| Crystal | Symmetry | System | Method | Remark | Result |
|---|---|---|---|---|---|
| SnAlF5 | Immm | - | r2SCAN | - | median of the energy distribution of optical transitions 8.505 eV |
| Pb$_{5}$GeO$_{8}$ | P-1, triclinic | - | rev-vdW-DF2 | - | median of the energy distribution of optical transitions 4.854 eV |
| 4H-Ge | - | - | r2SCAN | - | median of the energy distribution of optical transitions 3.453 eV |
| NaCuSe | Cmme, orthorhombic | biaxially strained by +1% in the (001) plane | r2SCAN | doubtful: it relaxed to a cell whose proportions differ from the given one's by over 8% | median of the energy distribution of optical transitions 5.275 eV; strain energy per atom 0.313 meV per atom; average in-plane stress (tensile positive) 0.189 GPa |
| Ta2O5 | C2/m | at 12 GPa | PBEsol | - | median of the energy distribution of optical transitions 6.696 eV |
| ScZrNO$_{2}$ | Imma, orthorhombic | - | TASK | - | median of the energy distribution of optical transitions 6.461 eV |
| Pb$_{3}$SnSe$_{3}$Te | Amm2, orthorhombic | (001)-plane biaxial strain: -3%, cell clamped out of plane | TASK | - | median of the energy distribution of optical transitions 3.049 eV |
| Hf2SnS4Se2 | P3m1 | - | LDA | - | median of the energy distribution of optical transitions 3.902 eV |
| fcc Ar | - | - | HSE06+BSE | - | median of the energy distribution of optical transitions 12.09 eV |
| BeHg$_{3}$S$_{4}$ | P-43m, cubic | P = 0.5 GPa | HSE06+BSE | - | median of the energy distribution of optical transitions 4.463 eV |
| 2H-WTe$_{2}$ | - | P = 1 GPa | r²SCAN+rVV10 | - | median of the energy distribution of optical transitions 3.626 eV |
| Rn | Fm-3m, cubic | - | LDA | - | median of the energy distribution of optical transitions 8.939 eV |
| CaNiF6 | R-3 | +2.4% biaxial strain in the (11-20) plane | r2SCAN | - | median of the energy distribution of optical transitions 5.227 eV; strain energy per atom 1.762 meV per atom; average in-plane stress (tensile positive) 1.340 GPa |
| MgTe | F-43m | - | r2SCAN | - | median of the energy distribution of optical transitions 5.523 eV |
| Mg$_{2}$Ge$_{3}$ZnO$_{6}$ | Pm, monoclinic | - | r²SCAN-L | - | median of the energy distribution of optical transitions 5.998 eV |
| PbTe | P6$_{3}$/mmc, hexagonal | uniaxial ε_[0001] = +2%, ε$_{⊥}$ = 0 | HSE06+BSE | - | median of the energy distribution of optical transitions 2.404 eV |